First-principles data

Formula  Symmetry  Case  Theory  Result
hexagonal Hf<sub>3</sub>Al<sub>3</sub>C<sub>5</sub>  P6<sub>3</sub>/mmc, hexagonal  iron interstitial  r2SCAN meta-GGA  binding energy of an extra iron atom to the host lattice -4.31 eV; volume occupied by a single inserted Fe atom 7.2 Å3; change in total magnetic moment of the cell on adding one Fe atom 1.45 Bohr magnetons
trigonal AlGeO<sub>3</sub>  P-31m, trigonal  -  HSE06 hybrid DFT  electron Fermi-surface complexity factor calculated with the HSE06 hybrid functional 1; smallest principal electron effective mass (HSE06) 0.35 m_e; effective mass m* of electrons along the axis of largest mass from the HSE06 hybrid functional 0.49 m_e; minimum vertical separation between the two lowest conduction bands near the CBM (HSE06) 2.15 eV; assured N<sub>v</sub>*K* for electrons (HSE06) 1; assured m*<sub>DOS</sub>,e (HSE06) 0.43 m_e
tetragonal Li<sub>2</sub>CaSiO<sub>4</sub>  I-42m, tetragonal  -  r2SCAN+rVV10  net magnetization 0.00 μB/atom
pyroxene CaMnGe<sub>2</sub>O<sub>6</sub>  -  -  r2SCAN meta-GGA  cell volume per atom 12.4 A^3/atom
La2Ni2Te  P63/mmc  -  r2SCAN+rVV10  cell volume per atom 24.7 A^3/atom
TiTa2  I4/mmm  -  r2SCAN meta-GGA  ρ<sub>calc</sub> 12.70 g/cm³; energy relative to competing phases 88 meV per atom; electronic density of states at the Fermi level N(E<sub>F</sub>) 1.49 per eV per atom
NdFe5Ga7  Imm2  -  r2SCAN meta-GGA  ρ<sub>calc</sub> 7.79 g/cm³; energy relative to competing phases 25 meV per atom; electronic density of states at the Fermi level N(E<sub>F</sub>) 0.45 per eV per atom
Pd16AuSe31  P1  -  r2SCAN meta-GGA  cell volume per atom 20.7 A^3/atom
(102) orthorhombic ThBi<sub>2</sub> surface  Pnma, orthorhombic  -  r2SCAN meta-GGA  surface energy per unit area 0.74 J m-2
(20-1) monoclinic MgNiSi<sub>2</sub> surface  P2<sub>1</sub>/m, monoclinic  non-spin-polarized  r2SCAN meta-GGA  vacuum work function 4.24 eV
zircon-type NdVO<sub>4</sub>  -  -  r2SCAN+rVV10  formation energy -3.29 eV atom⁻¹
orthorhombic perovskite PbZrO<sub>3</sub>  Pbam, orthorhombic  substitutional zinc on the lead site  the study of a defect (r2SCAN, against HSE06's band edges, with one trapped carrier's self-interaction removed)  defect formation energy at mid-gap under the most favorable growth conditions 1.29 eV
AuRhTe4  P2/m  -  r2SCAN+rVV10  ρ<sub>calc</sub> 8.47 g/cm³; energy relative to competing phases -18 meV per atom; cohesive energy per atom 3.54 eV atom⁻¹; electronic density of states at the Fermi level N(E<sub>F</sub>) 0.22 per eV per atom
hexagonal Hf<sub>3</sub>AuC<sub>2</sub>  P6<sub>3</sub>/mmc, hexagonal  -  r2SCAN meta-GGA  shear modulus of elasticity 84 GPa; modulus of elasticity in tension 218 GPa
(01-1) α-CuV<sub>2</sub>O<sub>6</sub> surface  P-1, triclinic  -  r2SCAN+rVV10  E<sub>vac</sub> − E<sub>VBM</sub> 8.05 eV
(101) tetragonal BaSi<sub>2</sub> surface  I4<sub>1</sub>/amd, tetragonal  -  r2SCAN meta-GGA  surface energy per unit area 0.65 J m-2